Within DFT (PBEsol), Mn2In3 (space group P4/m) (on the lattice of Ti2In3) is found to have a density of states within about 0.2 eV of the Fermi energy of 0.696 states/eV per atom, a spin polarization ratio near the Fermi energy of -24.54 % and a maximum local spin moment of 3.521 μB. Within MACE-MPA-0 (machine-learned potential), Cd₂SrP₂ (space group P-3m1) is found to have an E_f of -0.61 eV/atom. Sn₃In (space group I-42d) was studied in HSE12+SOC, where its calculated E_gap equals 0.00 eV. ordered Sn₁.₅Ge₃.₅C (space group Cm) was studied in optB88-vdW, where its calculated E_gap equals 0.00 eV. Bi2Ge2O7 (space group Fd-3m) (+2.4% uniaxial strain along [001], other dimensions held) was studied in r2SCAN meta-GGA, where its calculated direct band gap equals 3.239 eV. Within MS0, CuCoO₄ (space group I4₁md) (at 16 gigapascals) is found to have a net magnetic moment μ of 0.34 μ_B/atom. BiCu₃ (space group R-3m) was studied in OFR2 (remark: doubtful: it includes the strain energy of another functional's geometry), where its E_f equals 0.16 eV/atom. C14H24N2NiO15P4 (space group C2/c) (at 0.5 GPa) was studied in r²SCAN+rVV10, where its maximum local spin moment equals 1.683 μB. Within HSE06 hybrid DFT, TaSbRh6 (space group P4/mmm) (-1.2% uniaxial strain along [110]) is found to have a volume of 14.5 A^3/atom. Within r²SCAN+rVV10, VIr3 (space group I4/mmm) is found to have an E_f of -0.44 eV/atom. Within MGGAC, Bi₂ZnS₄ (space group P-3m1) is found to have an effective mass of electrons of 0.80 m₀. Bi₃SbS₂Te₄ (space group R3m) ((0001) in-plane biaxial strain of -1.2%) was studied in HSE06+D3, where its calculated direct band gap equals 1.148 eV, its E_strained − E_unstrained equals 2.404 meV atom⁻¹ and its average in-plane stress (σxx + σyy)/2 (tensile > 0) equals -1.044 GPa.